Simulation summary

Task: estimate the r2SCAN meta-GGA result for interstitial O near the interface of SiO2 on 4H-SiC(11-20) (0.8 Å into the amorphous SiO2 from interface 1, bonded to 2 Si at charge +1, bonded to 2 Si at charge -2, Fermi level at the VBM of 4H-SiC, against O2 molecules) (remark: one site in one model; its rebonding leaves an atom further out short of a bond; the defect moves or rebonds away from this site; not converged with the cell's size; its depth differs with its charge; not checked against measurements).
Answer: formation energy of the -2 charge state 1.80 eV

Task: estimate the HSE06 hybrid DFT result for Si on Hf's site near the interface of Hf0.5Zr0.5O2/SiO2 on Si(001) (0.8 Å into the amorphous SiO2 from interface 2, the first interface of SiO2 with Hf0.5Zr0.5O2, at a site bonded to 5 O, Fermi level at the VBM of Si, against Si and hcp Hf) (remark: one site in one model; includes a wider rearrangement of the stack; not converged with the cell's size; a hybrid's energy for a metal is a doubtful reference; not checked against measurements).
Answer: formation energy of the 0 charge state 2.38 eV

Task: estimate the HISS result for interstitial molecular N₂ in amorphous gallium zinc oxide (Ga:Zn = 1:2) (at a void-edge site hosting molecular N₂ at q = 0, one N coordinated to Zn at 2.33 Å, the other not metal-coordinated, EF = EC, N₂ gas reference) (remark: a learned potential made the glass; not checked against measurements; without dispersion; one site in one model).
Answer: energy required to form the defect in charge state 0 0.41 eV

Q: What does optB88-vdW//rev-vdW-DF2 give for HCOO on the (110) surface of molybdenum precovered with 5.3 iodine atoms per nm² (cell cross-section 1.12 nm^2) (remark: the same calculation in rev-vdW-DF2 missed its lab check on clean surfaces)?
A: The reaction energy to form it from the gases H₂O, CH₄ and H₂ is 0.48 eV and the shift in adsorption energy vs. the clean surface (positive if weaker) is 0.74 eV.

Q: What does HISS give for a vacant As site close to the coherent, pseudomorphic In₀.₅Al₀.₅As/In₀.₅Ga₀.₅As(001) interface (6.6 Å into the In0.5Ga0.5As from interface 1, at a site bonded to 2 Ga + 2 In, Fermi level at the VBM of In0.5Ga0.5As, against grey As) (remark: one site in one model; not checked against measurements)?
A: The formation energy of the +3 charge state is 2.54 eV, the formation energy of the +2 charge state is 2.71 eV, the formation energy of the +1 charge state is 2.31 eV, the formation energy of the 0 charge state is 3.30 eV and the formation energy of the -2 charge state is 5.67 eV.

Task: estimate the optB88-vdW//rev-vdW-DF2 result for CH₃C(CH)N on the (101) face of Al/Cu-terminated θ-CuAl₂ (remark: the same calculation in rev-vdW-DF2 missed its lab check; the surface itself rearranges).
Answer: reaction energy to form it from the gases CH₄, NH₃ and H₂ 2.41 eV

Task: estimate the rev-vdW-DF2 result for Ti(CH₃)Cl₂/Ti₅Si₃(0001) with mixed Si/Ti termination (remark: this method missed its lab check; the program warned about an electronic state).
Answer: formation energy referenced to solid Ti and gas-phase CH₄, HCl and H₂ -4.88 eV

Task: estimate the r²SCAN+rVV10//rev-vdW-DF2 result for CH₃CH₂CH₂ adsorbed on the ZrAl₃(110) surface, D0₂₃ structure, Al-terminated (remark: the same calculation in rev-vdW-DF2 missed its lab check).
Answer: formation energy referenced to gas-phase CH₄ and H₂ 1.74 eV

Task: estimate the HISS result for a vacant oxygen site near the boundary between (001)-oriented SnO and its amorphous Al₂O₃ overlayer (3.8 Å inside amorphous Al₂O₃ from interface 2, site coordinated by 3 Al, Fermi level at the valence band maximum of SnO, relative to O₂ molecules) (remark: one site in one model; a nearby site is lower; a lower state of another sort isn't counted; not converged with the cell's size; a lower structure may be missing; not checked against measurements).
Answer: formation energy of the +2 charge state 8.02 eV

Q: What does optB88-vdW//rev-vdW-DF2 give for Al(CH3)2Cp adsorbed on Al-terminated NiAl(100) (remark: the same calculation in rev-vdW-DF2 missed its lab check; an adsorbate's ring lies on the surface, and has nearly left its metal)?
A: The formation energy (against Al(CH3)2Cp(g)) is -2.79 eV and the ΔEf (vs. Al(s), CH₄(g), H₂(g)) is 4.06 eV.

Q: What does rev-vdW-DF2 give for SiH₂I adsorbed on a CoSi₂(111) slab, Si-terminated and precovered with 3.4 EtCp per nm² (cell cross-section 1.49 nm^2) (remark: this method missed its lab check on clean surfaces; the layer rearranges into a higher form than its reference, and a lower one may exist; the layer has a lower arrangement that the search missed)?
A: The reaction energy to form it from the gases SiH₄, HI and H₂ is -1.37 eV.

Task: estimate the rev-vdW-DF2 result for a SiH₃SiH₂ adsorbate on Si-terminated Mo₃Si(110) bearing 14.8 F atoms nm⁻² (cell cross-section 1.35 nm^2) (remark: this method missed its lab check on clean surfaces; the surface itself rearranges; the layer rearranges into a higher form than its reference, and a lower one may exist; the layer has a lower arrangement that the search missed; may include a further rebuilding of the surface).
Answer: formation energy referenced to gas-phase SiH₄ and H₂ -0.12 eV

Task: estimate the HISS result for missing O atom near the interface of amorphous Y₂O₃ with amorphous SiO₂ (1.7 Å into the a-Y₂O₃ layer from interface 1, bonded to 4 Y, EF at EV(a-Y₂O₃), reference: O₂ molecules) (remark: one site in one model; not checked against measurements).
Answer: formation energy of the +1 charge state 2.29 eV and formation energy of the 0 charge state 6.76 eV

Task: estimate the r²SCAN+rVV10//rev-vdW-DF2 result for HCO adsorbed on Ir(111) precovered with 1.9 acac per nm² (1.61 nm² cell, acac: acetylacetonate) (remark: the same calculation in rev-vdW-DF2 missed its lab check on clean surfaces).
Answer: reaction energy to form it from the gases CH₄, H₂O and H₂ 1.21 eV

Q: What does rev-vdW-DF2 give for SiH₃SiH₂ on NiSi(111) with mixed Ni/Si termination and an iPr-amd precoverage of 1.3 per nm² (1.54 nm² cell, iPr-amd: N,N'-diisopropylacetamidinate) (remark: this method missed its lab check on clean surfaces)?
A: The formation energy referenced to gas-phase SiH₄ and H₂ is -1.06 eV.

Task: estimate the r²SCAN+rVV10//rev-vdW-DF2 result for a SiH₃ adsorbate on Si-terminated NbSi₂(101̄2) bearing 5.2 I atoms nm⁻² (cell cross-section 1.53 nm^2) (remark: the same calculation in rev-vdW-DF2 missed its lab check on clean surfaces; the layer rearranges into a higher form than its reference, and a lower one may exist; an adsorbed state may be short-lived).
Answer: formation energy referenced to gas-phase SiH₄ and H₂ -0.67 eV and shift in adsorption energy vs. the clean surface (positive if weaker) 0.31 eV

Q: What does optB88-vdW//rev-vdW-DF2 give for HfH(NH2)CpCl adsorbed on Hf/N-terminated HfN(100) (remark: the same calculation in rev-vdW-DF2 missed its lab check)?
A: The formation energy relative to Hf(s), CH₄(g), HCl(g), NH₃(g) and H₂(g) is -1.26 eV.

Q: What does HSE06 hybrid DFT give for H at an interstitial site in amorphous In-Ga-Zn oxide (In:Ga:Zn = 2:3:1 at. ratio) (O of the OH group coordinated to 2 In + 1 Zn, avg. of 3 sites, εF at CBM, vs. 1/2 H₂) (remark: a learned potential made the glass; not checked against measurements)?
A: The energy required to form the defect in charge state +1 is -0.75 eV.

Q: What does HISS give for interstitial H near the interface of HfO2 on GaAs(110) (1.7 Å into the amorphous HfO2 from interface 2, the lower (110) face of GaAs against HfO2, bonded to 1 O at charge +1, bonded to 1 Ga + 1 Hf at charge -1, Fermi level at the VBM of GaAs, against H2 molecules) (remark: one site in one model; not checked against measurements)?
A: The formation energy of the +1 charge state is -0.80 eV.

Task: estimate the rev-vdW-DF2 result for Ru(PF₃)/RuAl(110) with mixed Al/Ru termination (remark: this method missed its lab check).
Answer: formation energy referenced to solid Ru and gas-phase HF, PH₃ and H₂ -1.34 eV

Q: What does HSE06 hybrid DFT give for tin on the indium site near the interface of a-HfO₂ on a-In₃GaZn₂O₈ (1.8 Å into the amorphous In3GaZn2O8 from interface 2, at a site bonded to 6 O, Fermi level at the VBM of amorphous In3GaZn2O8, against grey Sn and tetragonal In) (remark: one site in one model; a hybrid's energy for a metal is a doubtful reference; not checked against measurements)?
A: The formation energy of the +1 charge state is -2.01 eV.

Task: estimate the r2SCAN meta-GGA result for germanium on the hafnium site near the interface of a-HfO₂ on a-SiO₂ (0.1 Å into the amorphous HfO2 from interface 2, at a site bonded to 7 O, Fermi level at the VBM of amorphous HfO2, against Ge and hcp Hf) (remark: one site in one model; includes a wider rearrangement of the stack; not converged with the cell's size; not checked against measurements).
Answer: formation energy of the -2 charge state 11.17 eV

Task: estimate the r2SCAN meta-GGA result for interstitial H near the interface of ZrO₂/SiO₂ on Si(001) (0.3 Å into the amorphous SiO2 from interface 4, the lower (001) face of Si against SiO2, bonded to 1 O at charge +1, bonded to 1 Si at charge -1, Fermi level at the VBM of Si, against H2 molecules) (remark: one site in one model; its depth differs with its charge; not checked against measurements).
Answer: formation energy of the +1 charge state 0.64 eV and formation energy of the -1 charge state 1.06 eV

Q: What does rev-vdW-DF2 give for Si-terminated Mo₅Si₃(110) slab with adsorbed cyclo[CH(SiCl)CHCHCHCH] (remark: this method missed its lab check)?
A: The energy of formation from HCl(g), SiH₄(g), CH₄(g) and H₂(g) is 3.36 eV.

Task: estimate the HSE06 hybrid DFT result for Ga vacancy point defect near the junction of GaN(0001) and Al₀.₂₅Ga₀.₇₅N lattice-coherent with it in the plane (4.2 Å into the GaN from interface 2, the N face, (000-1), of GaN against Al0.25Ga0.75N, at a site bonded to 4 N, Fermi level at the VBM of GaN, against α-Ga) (remark: one site in one model; a broken-symmetry spin state; a hybrid's energy for a metal is a doubtful reference; not checked against measurements).
Answer: formation energy of the +1 charge state 7.14 eV

Q: What does HSE06 hybrid DFT give for interstitial O near the interface of HfO₂/SiO₂ on Si(110) (0.0 Å into the amorphous SiO2 from interface 1, the upper (110) face of Si against SiO2, bonded to 2 Si at charge +2, bonded to 2 Si at charge 0, Fermi level at the VBM of Si, against O2 molecules) (remark: one site in one model; its rebonding leaves an atom further out short of a bond; a charge may be bound only by the small cell; not checked against measurements)?
A: The formation energy of the +2 charge state is -2.73 eV.

Q: What does HSE06 hybrid DFT give for silicon on the aluminum site near the interface of a-Al₂O₃ on a-InGaZn₄O₇ (0.8 Å into the amorphous Al2O3 from interface 1, at a site bonded to 4 O, Fermi level at the VBM of amorphous InGaZn4O7, against Si and fcc Al) (remark: one site in one model; a hybrid's energy for a metal is a doubtful reference; not checked against measurements)?
A: The formation energy of the +1 charge state is -1.89 eV.

Task: estimate the r2SCAN meta-GGA result for Ge on Si's site near the interface of amorphous SiO2 on amorphous InGaZnO4 (0.9 Å into the amorphous SiO2 from interface 2, at a site bonded to 4 O, Fermi level at the VBM of amorphous InGaZnO4, against Ge and Si) (remark: one site in one model; not checked against measurements).
Answer: formation energy of the 0 charge state 3.53 eV

Task: estimate the optB88-vdW//rev-vdW-DF2 result for Rh(CO)₄ on CO/Rh(111) at a precoverage of 6.0 CO/nm² (cell cross-section 1.01 nm^2) (remark: the same calculation in rev-vdW-DF2 missed its lab check on clean surfaces; a ligand is bound by another atom than usual; the layer rearranges into a higher form than its reference, and a lower one may exist).
Answer: formation energy referenced to solid Rh and gas-phase CH₄, H₂O and H₂ 4.80 eV and shift in adsorption energy vs. the clean surface (positive if weaker) 0.47 eV

Q: What does HISS give for interstitial O near the interface of SiO2 on the polar faces of GaN (0.2 Å into the GaN from interface 1, the Ga face, (0001), of GaN against SiO2, bonded to 4 Ga at charge +2, bonded to 3 Ga at charge -2, Fermi level at the VBM of GaN, against O2 molecules) (remark: one site in one model; includes a wider rearrangement of the stack; the defect moves or rebonds away from this site; its depth differs with its charge; not checked against measurements)?
A: The formation energy of the +2 charge state is -3.19 eV and the formation energy of the +1 charge state is -1.77 eV.

Q: What does HSE06 hybrid DFT give for interstitial oxygen near the interface between amorphous Al₂O₃ and the underlying amorphous InGa₃Zn₂O₈ (0.9 Å into the amorphous InGa3Zn2O8 from interface 2, bonded to 1 Al + 1 Ga + 1 O at charge +2, bonded to 1 Ga + 1 In + 1 Zn at charge -2, Fermi level at the VBM of amorphous InGa3Zn2O8, against O2 molecules) (remark: one site in one model; the defect moves or rebonds away from this site; not checked against measurements)?
A: The formation energy of the +1 charge state is 0.42 eV.

Q: What does HISS give for O interstitial near the Si(110) interface with SiO₂ (1.2 Å into the Si from interface 2, bonded to 2 Si at charge 0 and to 2 Si at charge -2, EF at the Si VBM, vs. O₂ molecules) (remark: one site in one model; not checked against measurements)?
A: The formation energy of the 0 charge state is -3.84 eV.